Calculated properties

TiO2 [P3121] | rSCAN | calculated smallest direct gap 3.950 eV [lab value: TiO2 (anatase, I41/amd): smallest direct gap 3.5 eV]
LaLuTa2O8 [No. 5] | RPBE | calculated smallest direct gap 4.204 eV
AlGa5N6 [No. 187] | HSE06@PBE | calculated smallest direct gap 2.913 eV
MgZnHfSnO6 [R3], +1.2% uniaxial strain along [0001] | DFT-PBEsol | calculated smallest direct gap 3.141 eV
MgGeNP [No. 156], uniaxial ε_[11-20] = +2%, ε⊥ = 0 | LAK | calculated smallest direct gap 2.708 eV
matlockite-type SrFI | rev-vdW-DF2 | calculated smallest direct gap 4.243 eV
Cs2PdC2 [P-3m1] | GW (G0W0@PBE) | calculated smallest direct gap 2.425 eV
rhombohedral barium titanium oxide, under biaxial strain of +0.8% in the (10-10) plane | SCAN | calculated smallest direct gap 3.499 eV [lab value: unstrained BaTiO3 (tetragonal, P4mm): smallest direct gap 3.13 eV (single crystal, 298 K, from k^2 extrapolation, optical absorption edge)]
SnGeSi2O8 [No. 71], at 3 GPa | HSE06@PBE | calculated smallest direct gap 4.570 eV
hexagonal zinc(II) selenide, under biaxial strain of +2% in the (0001) plane | HSE06@PBE | calculated smallest direct gap 2.021 eV [lab value: unstrained ZnSe (wurtzite, P63mc): band gap 2.83 eV (300 K, direct)]
ScNbN2Br2, ultrathin sheet | DFT-HSE06 | calculated smallest direct gap 1.644 eV
BaCaTi2O6 [No. 225] | B3LYP | calculated smallest direct gap 3.641 eV
Mg2Sn2GeO8 [No. 12] | TPSS | calculated smallest direct gap 1.889 eV
TiSiC2 [No. 186], constrained to the MoSiC2 lattice | DFT-PBE | calculated smallest direct gap 0.398 eV
Ga2S2Te [No. 109] | r2SCAN+rVV10 | calculated smallest direct gap 2.492 eV
Bi2InSbTe6, sheet | HSE03 | calculated smallest direct gap 1.148 eV
BaCa2Sb2 [No. 164], constrained to the BaCa2Bi2 lattice | GW (G0W0@PBE) | calculated smallest direct gap 2.349 eV
InBPSb [R3m] | DFT-r2SCAN | calculated smallest direct gap 0.807 eV
Na3BiSe3 [P213] | DFT-HSE06 | calculated smallest direct gap 2.647 eV
zinc tin trioxide (ZnSnO3) [No. 161] | DFT-HSE06 | calculated smallest direct gap 2.725 eV [lab value: band gap 3.4 eV]
germanium(II) fluoride (GeF2) [No. 19], under uniaxial strain of +4.5% in the [001] direction | DFT (LDA) | calculated smallest direct gap 4.209 eV
zinc-blende GeC [F-43m], +3.6% uniaxial strain along [111], other dimensions held | GW (G0W0@PBE) | calculated smallest direct gap 3.301 eV
zinc metasilicate (ZnSiO3) [No. 12] | mBJ | calculated smallest direct gap 4.404 eV
W3MoO12 [No. 8], under uniaxial strain of +2.4% in the [100] direction | HSE06@PBE | calculated smallest direct gap 3.181 eV
Cd2ZnS2Se [No. 44] | vdW-DF-cx | calculated smallest direct gap 1.183 eV
AsSb3Se3Te3 [Cm] | PBE+D3(BJ) (remark: doubtful: the gap is so narrow that the bands may be crossed or inverted) | calculated smallest direct gap 0.303 eV
W4SeTe7 [P3m1], -2% uniaxial strain along [1-100] | HSE06@PBE | calculated smallest direct gap 1.145 eV
Rb2Pd3Se4 [No. 70], under uniaxial strain of +0.5% in the [010] direction | DFT-r2SCAN | calculated smallest direct gap 1.216 eV
CdSnSiGeO7 [P1], -1.2% uniaxial strain along [010] | BLYP | calculated smallest direct gap 2.512 eV
ZrGeO4 [I-4m2] | PBE0 | calculated smallest direct gap 5.934 eV
AgLiTa2O6 [R3], on the lattice of NaLiTa2O6 | HSE06@PBE | calculated smallest direct gap 4.191 eV
TiSi3O8 [No. 5] | DFT-PBEsol | calculated smallest direct gap 4.415 eV